| Formula | Symmetry | Method | Optical reflectivity R at 450 nm [%] | Optical reflectivity R at 550 nm [%] | Optical reflectivity R at 633 nm [%] | Optical reflectivity R at 650 nm [%] |
|---|---|---|---|---|---|---|
| LaIrPtAl2 | P4/nmm | DFT-r2SCAN | 51 | 51 | 56 | 56 |
| Ir₇Sn₄B₃ | P6₃/m, hexagonal | DFT-r2SCAN | 43 | 47 | 48 | 50 |
| Ni5B2P | I4/mcm | DFT-r2SCAN | 41 | 49 | 54 | 55 |
| La₃Ni₄P₄ | Immm, orthorhombic | DFT-r2SCAN | 40 | 43 | 43 | 45 |